DFT results

diamond cubic Si [Fd-3m], Al on Si's site next to a vacancy of Si, charge 0, spin 1/2, about C2h symmetry, nucleus: Si with 4 Si at 2.36 to 2.39 Å, 4.0 Å from the atom with the most spin, mean of 2 alike | HSE06 (remark: sensitive to the k-mesh; the isotropic part lacks core polarization) | isotropic HFCC of ²⁹Si: -6.66 MHz | anisotropic part b of the silicon-29 hyperfine interaction (where A∥ = a + 2b): -1.86 MHz
4H-silicon carbide, Si self-interstitial (Si_i), 4H polytype, charge -1, spin 1/2, about C1 symmetry, nucleus: Si with 2 C at 1.79 to 1.85 Å and 3 Si at 2.04 to 2.48 Å, part of the defect and with the most spin | HSE06 (remark: this charge is never the stable one; the isotropic part lacks core polarization) | isotropic HFCC of ²⁹Si: -203 MHz | anisotropic part b of the silicon-29 hyperfine interaction (where A∥ = a + 2b): -56.0 MHz
beta-silicon nitride [P6_3/m], Si self-interstitial (Si_i), charge -1, spin 1/2, about Cs symmetry, nucleus: Si with 1 N at 2.08 Å and 1 Si at 2.28 Å, part of the defect and with the most spin | HSE06 (remark: the isotropic part lacks core polarization) | isotropic HFCC of ²⁹Si: 15.7 MHz | anisotropic part b of the silicon-29 hyperfine interaction (where A∥ = a + 2b): -81.3 MHz